Simulation summary

Task: estimate the r²SCAN result for a (101)-oriented surface of orthorhombic Pd<sub>3</sub>S (No. 63).
Answer: surface formation energy 1.14 J/m^2

Q: What does r²SCAN+rVV10 give for a (001)-oriented surface of tetragonal ZnCd<sub>2</sub>Hg<sub>2</sub>Se<sub>5</sub> (No. 119) (remark: may be polar)?
A: The surface formation energy is 1.33 J/m^2.

Q: What does r²SCAN give for the (010) surface of Os2Ir (Cmcm)?
A: The surface formation energy is 3.01 J/m^2.

Task: estimate the r²SCAN result for a (001)-oriented surface of tetragonal Y<sub>2</sub>CaS<sub>2</sub>F<sub>4</sub> (No. 139).
Answer: surface formation energy 0.56 J/m^2

Q: What does r²SCAN give for a (031)-oriented surface of orthorhombic PtNi<sub>3</sub> (No. 47)?
A: The surface formation energy is 2.07 J/m^2.

Task: estimate the r²SCAN+rVV10 result for a (101)-oriented surface of triclinic SnK<sub>2</sub>Se<sub>3</sub> (No. 2).
Answer: surface formation energy 0.22 J/m^2

Q: What does r²SCAN+rVV10 give for a (001)-oriented surface of monoclinic Tb<sub>2</sub>PbTe<sub>4</sub> (No. 10) (remark: may be polar)?
A: The surface formation energy is 0.68 J/m^2.

Q: What does r²SCAN give for a (101)-oriented surface of monoclinic Fe<sub>2</sub>Sr<sub>2</sub>LiN<sub>3</sub> (No. 15)?
A: The surface formation energy is 1.02 J/m^2.

Task: estimate the r²SCAN+rVV10 result for a (0001)-oriented surface of rhombohedral SnBi<sub>2</sub>Te<sub>4</sub> (No. 166).
Answer: surface formation energy 0.14 J/m^2

Q: What does r²SCAN+rVV10 give for the (01-15) surface of MgAlON (R3m) (remark: may be polar)?
A: The surface formation energy is 2.65 J/m^2.

Task: estimate the r²SCAN+rVV10 result for a (11-22)-oriented surface of trigonal Ge<sub>2</sub>P<sub>2</sub>Se<sub>5</sub> (No. 164) (remark: perhaps lowered by a distortion).
Answer: surface formation energy 0.22 J/m^2

Task: estimate the r²SCAN result for a (101)-oriented surface of tetragonal ZnCa<sub>2</sub>AsN (No. 123).
Answer: surface formation energy 0.77 J/m^2

Task: estimate the r²SCAN result for a (112)-oriented surface of tetragonal Pd<sub>5</sub>Tb<sub>2</sub>Ge<sub>2</sub> (No. 123).
Answer: surface formation energy 1.36 J/m^2

Task: estimate the r²SCAN result for a (31-42)-oriented surface of rhombohedral Ru<sub>3</sub>Sc<sub>3</sub>Pa (No. 160).
Answer: surface formation energy 1.69 J/m^2

Q: What does r²SCAN+rVV10 give for a (11-20)-oriented surface of rhombohedral CrSe<sub>7</sub>F<sub>48</sub> (No. 148) (NM calculation)?
A: The surface formation energy is 0.12 J/m^2.

Task: estimate the r²SCAN result for a (010)-oriented surface of wolframite-type TaGaO<sub>4</sub>.
Answer: surface formation energy 0.91 J/m^2